First-principles data

formula  space group  system  method  remark  substitutional energy [eV]
Hf6PdIn2  P-62m  Cd substituting for In, 1 in 6  DFT (LDA)  doubtful: it includes the strain energy of another functional's geometry  0.7